Within r2SCAN, K4Ba4Bi4HfSn3O24 in I4mm, tetragonal is found to have a mass density of 7.10 g cm⁻³.
Sc6V7C12 in R-3 was studied in r2SCAN, where its calculated E_gap equals 0.00 eV.
SmAl4C3N in C2/m, monoclinic was studied in revTPSS, where its mass density equals 4.63 g cm⁻³.
GaTaF6 in P2/c was studied in r²SCAN+rVV10, where its compression modulus equals 19 GPa.
Na3Sc2V3O12 in Ia-3d was studied in r²SCAN+U, where its shear modulus of elasticity equals 43 GPa and its Young's modulus equals 110 GPa.
Al2TiTe4 in R3m, rhombohedral was studied in rev-vdW-DF2, where its net magnetic moment μ equals 0.00 μB per atom.
Within r2SCAN, La11Cr4ThN20 in C2, monoclinic is found to have a compression modulus of 131 GPa.
the (10-14) Pd2CuAg surface in R-3m, rhombohedral (sites: 1) was studied in RPA, on RPBE's structures (remark: relaxed again to a volume 8% larger than its try's), where its oxygen adsorption energy in the random phase approximation equals 1.13 eV.
Within r²SCAN+rVV10, ZnGeP2 in R3m, rhombohedral is found to have a mass density of 4.18 g cm⁻³, an E_compound − E_competing phases of 93 meV atom⁻¹, a cohesive energy of the solid of 3.40 eV/atom and a DOS(EF) of 0.08 per eV per atom. When ZnGeP2 (chalcopyrite, I-42d) is measured, the density is 4.17 g/cm³.
Ba4InAs3Te in Pbam, orthorhombic was studied in HSE06, where its calculated smallest direct band-gap energy Eg,dir equals 1.38 eV and its calculated band gap with SOC equals 1.30 eV.
LaMgSi in Pnma, orthorhombic was studied in r2SCAN, where its volume equals 24.4 Å3/atom.
Mg14SnTe16 in Imm2 was studied in r²SCAN+rVV10, where its shear modulus of elasticity equals 13 GPa and its Young's modulus equals 34 GPa.
Li2Nb3Ga7O2 in Pmma, orthorhombic was studied in r2SCAN, where its heat of formation equals -0.82 eV/atom.
Within r²SCAN+rVV10, Nb2Mo3O14 in Cm is found to have a mass density of 4.61 g cm⁻³, an E_compound − E_competing phases of 29 meV atom⁻¹ and a cohesive energy of the solid of 6.13 eV/atom.
Na4Fe3Ge3O12Cl in P-43n, cubic was studied in r²SCAN+U+rVV10, where its heat of formation equals -1.86 eV/atom.
Within r²SCAN+rVV10, Rb3LaO3 in C2/m is found to have a calculated E_gap of 1.96 eV.
Cu2WTe4 in I-43m, cubic was studied in HSE06, where its calculated smallest direct band-gap energy Eg,dir equals 1.08 eV and its calculated band gap with SOC equals 0.98 eV.
Within r²SCAN+U, La4V3SiO16 in P1, triclinic is found to have a mass density of 4.97 g cm⁻³ and an E_compound − E_competing phases of 58 meV atom⁻¹.
Ta3Ru in P4/mmm, tetragonal was studied in r2SCAN, where its net magnetic moment μ equals 0.00 μB per atom.
Within r2SCAN, Cs2PbHf2O6 in P2_1/c, monoclinic (remark: with most of the surface rearranged) is found to have a fractional area of the dominant set of symmetry-equivalent faces on the Wulff polyhedron of 30 %.
Within GW (G₀W₀@r²SCAN), β-LiAlO2 is found to have a calculated E_gap of 8.58 eV.
CuAu3Al2 in P4mm, tetragonal was studied in r2SCAN, where its mass density equals 12.71 g cm⁻³, its E_compound − E_competing phases equals 12 meV atom⁻¹, its cohesive energy of the solid equals 3.86 eV/atom and its DOS(EF) equals 0.23 per eV per atom.
Within r2SCAN, LiCu5Nb2S8 in I-4m2, tetragonal is found to have a mass density of 3.72 g cm⁻³, an E_compound − E_competing phases of 13 meV atom⁻¹ and a cohesive energy of the solid of 4.39 eV/atom.
Ru7Nb3O20 in Cmm2, orthorhombic was studied in r2SCAN, where its mass density equals 6.61 g cm⁻³, its cohesive energy of the solid equals 5.73 eV/atom and its DOS(EF) equals 0.269 per eV per atom.
Within r²SCAN+rVV10, AgHf3S6 in P-31m, trigonal is found to have a compression modulus of 56 GPa.
Within r2SCAN, the (100) surface of Lu2Mn3O7 in Pnnm (on: cation) is found to have an adsorption energy of NH3 at a cation site of -1.09 eV.
the (116) CaPdAs surface in I4_1md, tetragonal was studied in r2SCAN (remark: on the Pd side of (116), with the saddle 0.21 eV below the gas), where its Ea(H2(g) dissociative adsorption, r2SCAN) equals 0 eV.
RhSbS3 in Pnma, orthorhombic was studied in HSE06+D3, where its calculated smallest direct band-gap energy Eg,dir equals 1.58 eV, its calculated band gap with SOC equals 1.11 eV, its mass density equals 5.77 g cm⁻³ and its E_compound − E_competing phases equals -5 meV atom⁻¹.
Within PBEsol, Ti2ReNi2Ga in P-3m1, trigonal is found to have a heat of formation of -0.50 eV/atom.
ThVN2 in Pnma, orthorhombic was studied in r2SCAN, where its shear modulus of elasticity equals 110 GPa and its Young's modulus equals 277 GPa.
Within r2SCAN, the (12-1) surface of LaBiO4 in C2/c is found to have an ionization energy (IE) calculated with a semilocal XC functional of 6.41 eV and an electron affinity (semilocal DFT) of 4.96 eV.
KTl3MnV2TeO12 in P1, triclinic was studied in r²SCAN+rVV10, where its calculated E_gap equals 1.76 eV.